Compound, Symmetry, Functional, Volume [Å^3/atom]
Pd5O8, F-43m, HSE06, 12.6